1. Ti4Hf3C3N4 (I4mm): rev-vdW-DF2 electronic density of states near the Fermi level (within about 0.4 eV) 0.326 states/eV per atom
2. ordered Ga0.7Al0.3 (P-1): PBEsol (remark: doubtful) electronic density of states near the Fermi level (within about 0.4 eV) 0.354 states/eV per atom